WC gives BaPbTiSnO₆ (Pmmm) (remark: doubtful: it includes the strain energy of another functional's geometry) a mixing energy relative to Ba₂TiSnO₆ and Pb₂TiSnO₆ in the P4/mmm structure of 0.428 meV/atom.